With ωB97M-V//ωB97X-D3(BJ), we obtain for the gas-phase dissociation Hthd⁻ → (CH3)3CCCHC(O)C(CH3)3 + OH⁻ (parent molecule: 2,2,6,6-tetramethyl-3,5-heptanedione (enol)) (remark: not checked against measurements; more diffuse functions might bind the anion more; the ion is at best metastable; a dipole-bound anion wouldn't show in this basis) a dissociation energy at 0 K of 3.47 eV.
With rev-vdW-DF2, we obtain for an ordered monolayer of C6H6O (R-OH → RO* + H*, R = phenyl, H* on a surface anion) on clean alpha-Al2O3 (0001) (3.41 × 10¹⁴ molecules/cm², 2 per cell) (remark: not checked against measurements) a reaction energy per molecule (from the uncoated surface and the gas, negative if favourable) of -2.20 eV and a reaction energy per area (from the uncoated surface and the gas, negative if favourable) of -7.5 eV/nm².